Simulation summary

An N atom (bonded to 2 C and In, and to Ga of the surface) of intact adsorbed In(NMe2)3 on clean a-InGaZnO$_4$ slab (adsorbed at an areal density of 0.86/nm²) was studied in r2SCAN ΔSCF on r2SCAN+rVV10 geometries (remark: not checked against measurements; one small patch, and a learned potential made the glass), where its core-level N 1s binding-energy shift (relative to N bonded to 2 C and In in gaseous In(NMe2)3) equals 0.96 eV, its initial-state part of the N 1s shift (relative to N bonded to 2 C and In in gaseous In(NMe2)3) equals 2.14 eV and its final-state (screening) part of the N 1s shift (relative to N bonded to 2 C and In in gaseous In(NMe2)3) equals -1.18 eV.